The neutral Se_{Te} defect in Cd₄SSeTe₂ in Pmm2 (32-atom cell, from the pure elements) was studied in PET-OMat-S+D3(BJ) (machine-learned potential), where its formation energy equals -0.43 eV.
Within rev-vdW-DF2, a neutral Zn-on-Ir antisite (next to 4 Ir, 6 Ti and 2 Zn) in Ti5Ir6Zn in C2/m (24-atom cell, from the pure elements) (remark: doubtful: it includes the strain energy of another functional's geometry) is found to have a formation energy of 1.30 eV.
The neutral I_{Cl} defect in potassium dichloroiodate(I) in R-3m (28-atom cell, from the pure elements) was studied in r2SCAN+rVV10 (remark: doubtful: it includes the strain energy of another functional's geometry), where its formation energy equals 0.45 eV.
Within r2SCAN, the neutral V_{Cr} defect in Ta₂CrC₃ in P-3m1 (48-atom cell, from the pure elements) is found to have a formation energy of 3.88 eV.
Within HSE06, a neutral Ge vacancy (site 3 of 7) in Ge7Si7C2 in Cm (32-atom cell, from the pure elements) (remark: doubtful: it includes the strain energy of another functional's geometry) is found to have a formation energy of 1.88 eV.
The neutral Au_{La} defect (site 1 of 3) in La₅Rh₂Au in Fmmm (32-atom cell, from the pure elements) was studied in PET-OMat-S (machine-learned potential), where its formation energy equals -1.19 eV.
A neutral Ga-on-In antisite (site 3 of 3) in In3Ga5Sb8 in Pmm2 (32-atom cell, from the pure elements) was studied in LDA (remark: doubtful: it includes the strain energy of another functional's geometry), where its formation energy equals 0.03 eV.
The neutral Hᵢ defect in Hf₆O in R-3 (28-atom cell, O-rich) was studied in vdW-DF-cx (remark: doubtful: it includes the strain energy of another functional's geometry), where its formation energy equals -0.46 eV.
The neutral Y_{Sb} defect in YPd₄Sb₂ in P4₂/mnm (28-atom cell, from the pure elements) was studied in PET-OMAD-S (machine-learned potential), where its formation energy equals 0.45 eV.
Within MACE-MPA-0 (machine-learned potential), the neutral La_{Cu} defect (9-fold site) in La₃Cu₄Zn₇ in C2/m (28-atom cell, from the pure elements) is found to have a formation energy of 0.90 eV.
Within r2SCAN+D3(BJ), the neutral V_{Mg} defect in MgScTiS₄ in Imma (28-atom cell, from the pure elements) (remark: doubtful: it includes the strain energy of another functional's geometry) is found to have a formation energy of 2.52 eV.
The neutral V_{Al} defect in TaFe₂Al in P4/mmm (32-atom cell, from the pure elements) was studied in PBEsol, where its formation energy equals 4.56 eV.
Within r2SCAN, the neutral V_{Al} defect in aluminum antimonide in P4₂/mnm (32-atom cell, Al-rich) (remark: doubtful) is found to have a formation energy of 2.88 eV.
A neutral P-on-Cu antisite in K2CuP in Cmcm (32-atom cell, from the pure elements) was studied in vdW-DF3-opt1, where its formation energy equals 0.53 eV.
Within PET-OMAD-S (machine-learned potential), the neutral Liᵢ defect in TaW₂MoSe₈ in P-6m2 (36-atom cell, from the pure elements) (remark: doubtful: it includes the strain energy of another functional's geometry) is found to have a formation energy of -0.87 eV.
Within vdW-DF2, the neutral V_{Sr} defect in SrMg₈Zn₄ in I4/mmm (52-atom cell, from the pure elements) (remark: doubtful: it includes the strain energy of another functional's geometry) is found to have a formation energy of 1.41 eV.
A neutral Sn-on-Mn antisite in Mn2Pt9Sn in P4/mmm (24-atom cell, from the pure elements) was studied in r2SCAN, where its formation energy equals 0.64 eV.
The neutral Pd_{Ir} defect (4-fold site) in Y₂Ir₃PdGa₄ in P-4m2 (30-atom cell, from the pure elements) was studied in PBEsol, where its formation energy equals -0.34 eV.
The neutral V_{Pb} defect (next to 6 Se) in Pb₄SSe₂Te in R3m (32-atom cell, from the pure elements) was studied in LDA (remark: doubtful: it includes the strain energy of another functional's geometry), where its formation energy equals 2.48 eV.
The neutral V_{O} defect (site 2 of 2) in PtNi₃O₆ in R3 (40-atom cell, from the pure elements) was studied in r2SCAN+rVV10 (remark: doubtful: it includes the strain energy of another functional's geometry), where its formation energy equals 2.92 eV.
A neutral Si-on-Ti antisite in TbTiSi in P4/nmm (24-atom cell, from the pure elements) was studied in SevenNet-l3i5 (machine-learned potential), where its formation energy equals 0.20 eV.
Within LDA, a neutral I vacancy (site 3 of 4) in ZrI4 in C2/c (40-atom cell, Zr-rich) (remark: doubtful: it includes the strain energy of another functional's geometry) is found to have a formation energy of 1.47 eV.
The neutral Y_{Sc} defect in YSc₄ in C2/m (30-atom cell, Y-rich) was studied in vdW-DF2 (remark: doubtful: it includes the strain energy of another functional's geometry), where its formation energy equals 0.15 eV.
The neutral V_{Se} defect (next to 6 Sn) in InSn₃Se₄ in P4/mmm (32-atom cell, from the pure elements) was studied in PET-OMat-S (machine-learned potential), where its formation energy equals 1.90 eV.
Within HSE06, the neutral P_{As} defect in InAl₃P₃As in Pmm2 (64-atom cell, from the pure elements) (remark: doubtful: it includes the strain energy of another functional's geometry) is found to have a formation energy of -0.20 eV.
A neutral Zn vacancy in Hf2ZnC in R-3m (28-atom cell, from the pure elements) was studied in HSE06 (remark: doubtful: it includes the strain energy of another functional's geometry), where its formation energy equals 1.60 eV.
Within MACE-MPA-0 (machine-learned potential), the neutral Au_{Bi} defect in AuAgBiSe₃ in P2₁/m (24-atom cell, from the pure elements) is found to have a formation energy of 1.36 eV.
Within PET-MAD-S 1.6 (machine-learned potential), the neutral V_{Ba} defect (13-fold site) in Ba₂SrMg in P4mm (32-atom cell, from the pure elements) is found to have a formation energy of 1.31 eV.
Within r2SCAN+SOC, the neutral Baᵢ defect in BaPd₂Cu₃ in P6/mmm (36-atom cell, from the pure elements) (remark: doubtful: it includes the strain energy of another functional's geometry) is found to have a formation energy of 2.18 eV.
The neutral P_{As} defect in AlB₂PAs₂ in Imm2 (30-atom cell, from the pure elements) was studied in WC (remark: doubtful: it includes the strain energy of another functional's geometry), where its formation energy equals -0.48 eV.
Within HSE06, the neutral V_{Ta} defect in Ta₂NbIr in P4₂/mmc (32-atom cell, from the pure elements) (remark: doubtful: it includes the strain energy of another functional's geometry) is found to have a formation energy of 3.93 eV.
Within HSE06, a neutral P-on-Al antisite in In3AlP3Sb in Cm (32-atom cell, from the pure elements) (remark: doubtful: it includes the strain energy of another functional's geometry) is found to have a formation energy of 2.67 eV.